Simulation summary

Li2PtC6 [R-3m] was studied in hybrid DFT (HSE06), where its calculated smallest direct gap equals 5.15 eV and its crystallographic density D<sub>x</sub> equals 3.31 g/cm³.